Simulation summary

We ran mBEEF on orthorhombic Bi2CsNiRb (space group Cmcm) (remark: doubtful: it includes the strain energy of another functional's geometry) and found that its Cs2NiBi2–Rb2NiBi2 mixing energy (Cmcm endmembers as reference) is -12.14 meV per atom.